Simulation summary

Y₃HfN₄ (Cmmm) / PET-OMat-S (machine-learned potential) / softest optical mode frequency at q = 0 (negative if unstable) 103.7 1/cm